Simulation summary

Task: estimate the transition-state theory on r²SCAN+rVV10 (no better than guessing on published processes) result for the initial uptake of MoO2Cl2 after the inhibitor (dimethylamino)trimethylsilane (100 Pa; a full layer wherever it stays) on bare Mo(110) versus 4H-SiC(0001), with one OH on each top Si atom (precursor at 10 Pa) (remark: this method missed its lab check on sticking probabilities; first steps on ideal surfaces, not a film's selectivity; this approach missed its lab check on selectivity; uptake on Mo(110) may be too high; uptake on hydroxylated SiC is rough).
Answer: base-10 logarithm of the Mo(110)-to-hydroxylated-SiC uptake rate ratio at 250 °C 8.4, base-10 logarithm of the Mo(110)-to-hydroxylated-SiC uptake rate ratio at 400 °C 7.8 and base-10 logarithm of the Mo(110)-to-hydroxylated-SiC uptake rate ratio at 550 °C 7.5